PBEsol on HSE06 geometries run on diamond cubic Si (space group Fd-3m), Se on Si's site next to a vacancy of Si, charge -1, spin 1/2, about Cs symmetry, nucleus: Se with 3 Si at 2.43 Å, part of the defect, 3.61 Å from the atom with the most spin (remark: not a gapped ground state in this method; sensitive to the k-mesh) finished: net spin on the atom (in its Voronoi cell) = 0.013 electrons